We ran r2SCAN meta-GGA on P on Si's site next to Ti on Si's site in β-Si3N4 (space group P63/m) (charge +1) (remark: such values missed their lab check) and found that its initial-state shift in Si 2p core-electron binding energy (ΔCEBE) from its perfect-crystal value, for a single atom 4.0 Å from the defect center is 0.66 eV, its initial-state shift in Si 2p core-electron binding energy (ΔCEBE) from its perfect-crystal value, for a single atom 4.4 Å from the defect center is 0.57 eV and its initial-state shift in Si 2p core-electron binding energy (ΔCEBE) from its perfect-crystal value, for a single atom 4.5 Å from the defect center is 0.20 eV.
When a silicon-site vacancy next to a fluorine dopant on a carbon site in 4H-silicon carbide (4H polytype, charge -3, on the Si site with 4 C at 1.88 to 1.89 Å and the C site with 4 Si at 1.88 to 1.90 Å) is calculated with r2SCAN meta-GGA (remark: such values missed their lab check; the frozen core may make Si's shifts 10 to 20% too large), the initial-state shift in Si 2p core-electron binding energy (ΔCEBE) from its perfect-crystal value, for a single atom 2.4 Å from the defect center is -0.39 eV, the initial-state shift in Si 2p core-electron binding energy (ΔCEBE) from its perfect-crystal value, for a single atom 2.6 Å from the defect center is -0.78 eV, the initial-state shift in Si 2p core-electron binding energy (ΔCEBE) from its perfect-crystal value, for a single atom 2.7 Å from the defect center is -0.93 eV, the initial-state shift in Si 2p core-electron binding energy (ΔCEBE) from its perfect-crystal value, for a single atom 2.8 Å from the defect center is -1.52 eV, the initial-state shift in Si 2p core-electron binding energy (ΔCEBE) from its perfect-crystal value, for a single atom 2.9 Å from the defect center is -1.44 eV and the Si 2p binding energy shift from the defect-free crystal in the initial-state approximation, for one atom 3.1 Å from the defect centre (lower value of 2 site types at this distance) is -1.59 eV.